First-principles data

2H-MoS2 (P63/mmc) with Re on 4.17% of the Mo sites (7.7×10²⁰ cm⁻³), bulk layered crystal, periodic array of neutral dopants, at the undoped r2SCAN+rVV10 lattice, no spin-orbit coupling by HSE06 on r²SCAN+rVV10 geometries (remark: not checked against measurements) → energy of the K conduction-band valley above the conduction-band minimum (undoped host) 0.001 eV, doping-induced change in the separation of the K conduction valley from the CB minimum -0.064 eV